First-principles data

With PBE+D3(BJ), we obtain for a 2D form of BiCdO2Cl (space group P2_1/m, No. 11) (thickness of 2 layers) an ionization potential of 7.07 eV.